Computed values

rhombohedral CrNaSeS in R3m by DFT (r2SCAN) -> J_s 0.45 T
GdNpRu2 in P4/mmm by DFT (r2SCAN) -> J_s 1.45 T, spin polarisation at the Fermi level 48 %
tetragonal ZnPt2Fe in P4/mmm by DFT (r2SCAN) -> J_s 0.77 T, spin polarisation at the Fermi level -39 %
hexagonal InPt2Ce in P63/mmc by DFT (r2SCAN) -> J_s 0.12 T, spin polarisation at the Fermi level 54 %
orthorhombic NiCo4 in Immm by DFT (r2SCAN) -> J_s 1.76 T, spin polarisation at the Fermi level -70 %; vs experiment: Ni0.2Co0.8 (alloy, hcp, P63/mmc): saturation magnetisation 1.635 T
rhombohedral BiCe3Rb4S8 in R-3m by r2SCAN+rVV10 -> J_s 0.025 T
monoclinic Ni6CoFe3 in P21/m by DFT (r2SCAN) -> J_s 1.59 T, spin polarisation at the Fermi level -57 %
trigonal Nb2UCsO8 in P-3m1 by r2SCAN+U -> J_s 0.044 T
orthorhombic RhCs2Se2 in Immm by r2SCAN+rVV10 -> J_s 0.074 T, spin polarisation at the Fermi level -77 %
monoclinic PdBa4SI2 in P2/m by r2SCAN+rVV10 -> J_s 0.057 T, spin polarisation at the Fermi level 41 %
ScNb2Co9 in R-3m by DFT (r2SCAN) -> J_s 1.07 T, spin polarisation at the Fermi level -43 %
monoclinic NbTi5O12 in C2/m by r2SCAN+U -> J_s 0.060 T, spin polarisation at the Fermi level 94 %
rhombohedral VPa4O10 in R-3m by DFT (r2SCAN) -> J_s 0.043 T, spin polarisation at the Fermi level -27 %
LaMnOSe2 in C2/m by DFT (r2SCAN) -> J_s 0.48 T, spin polarisation at the Fermi level 91 %
monoclinic V5CsSe8 in C2/m by DFT (r2SCAN) -> J_s 0.37 T, spin polarisation at the Fermi level 100 %
monoclinic NpBa2Rb3O6 in C2/m by r2SCAN+U -> J_s 0.095 T